First-principles data

DD-RSH-CAM predicts that P replacing Si (P_Si) in beta-Si3N4 (remark: this method missed its lab check) has a (−/+) charge transition level above the VBM of 4.74 eV, a (−/+) charge transition level below the CBM of 2.14 eV, a (3−/−) charge transition level above the VBM of 5.69 eV and a (3−/−) charge transition level below the CBM of 1.19 eV.